CuO (cupric oxide) (I4/m, #87), at a temperature of 300 K | r²SCAN | lattice thermal conductivity (a): 18 W/(m K) | lattice thermal conductivity (b): 18 W/(m K) | lattice thermal conductivity (c): 41 W/(m K); vs lab value: CuO (C2/c): thermal conductivity = 17.65 W/(m K) (300 K), thermal conductivity = 13.5 W/(m K) (298 K)
SnAlO<sub>3</sub> (P-31m, #162), at a temperature of 600 K | r²SCAN | lattice thermal conductivity (a): 11 W/(m K) | lattice thermal conductivity (b): 11 W/(m K) | lattice thermal conductivity (c): 7.0 W/(m K)